Calculated properties

HSE predicts that Rb2KCu3Sb2 [R-3m] has a lattice constant a of 6.306 Å, a lattice constant c of 22.03 Å, a density of 4.230 g/cm³ and a mean distance to the nearest neighbour of 2.998 Å. r²SCAN gives rhombohedral B2Al5P7 [R3m, No. 160] (external pressure of 2 GPa) a lattice constant a of 3.661 Å, a lattice constant c of 63.93 Å, a density of 2.506 g/cm³, a mean distance to the nearest neighbour of 2.186 Å, a shortest distance from P to its first shell of neighbours of 1.964 Å and a longest distance from P to its first shell of neighbours of 2.352 Å. HSE06+D3 gives monoclinic SeOF2 [P2_1/m, No. 11] (remark: doubtful: two programs disagree under rev-vdW-DF2) a lattice constant a of 4.199 Å, a lattice constant b of 7.590 Å, a lattice constant c of 4.511 Å and a mean distance to the nearest neighbour of 1.667 Å. GGA-PBEsol predicts that monoclinic NiAl2S4 [C2/m, No. 12] has a lattice constant a of 12.11 Å, a lattice constant b of 3.482 Å, a lattice constant c of 5.919 Å, a density of 3.587 g/cm³, a mean distance to the nearest neighbour of 2.350 Å and a β of the conventional cell of 116.6 °.